{"compound": "AuTlS2", "space_group": "P4/mbm", "system": "Si substituting for Tl, 1 in 8", "method": "DFT-PBEsol", "calculated gap between filled and empty levels [eV]": 0.000}